First-principles data

Task: estimate the r2SCAN+U result for Y11W12SbO48 [P1].
Answer: calculated bandgap energy 1.6 eV

Task: estimate the band alignment (HSE06, as a correction to r2SCAN+rVV10) result for a (100) slab of Cu2CdGeSe2S2 [C2].
Answer: HSE06 driving force for photocatalytic H₂ evolution at pH 7 -0.08 eV, OER driving force of photogenerated holes at pH 7 from HSE06 0.09 eV and minimum HSE06 band-edge margin of the lowest-energy surface for straddling the water redox potentials at neutral pH -0.08 eV